1. InGaZnO4 in a low-density amorphous state at 4.75 g/cm³, In atom (neighbours O at 2.07, 2.10, 2.11, 2.12 and 2.24 Å; nearest metal Ga at 2.84 Å; 5.09 Å from the defect) at an O vacancy (charge +1; the missing O was bonded to 1 In and 2 Ga; nearest metals In at 1.8 Å, Ga at 1.8 Å, Ga at 2.8 Å, Ga at 3.2 Å and Zn at 3.6 Å): r2SCAN (remark: a learned potential made the glass; this form is never the stable one in HSE06) local s spin magnetization inside the PAW sphere 0.007 electrons, p-orbital spin population in the atom's PAW sphere 0.005 electrons, d-orbital spin population in the atom's PAW sphere 0.001 electrons